Calculated properties

* Cs2PbO2 [P-1], C-on-O substitution (CO): the study of a defect (r2SCAN+rVV10, against HSE06's band edges) defect formation energy at mid-gap under the most favorable growth conditions 5.14 eV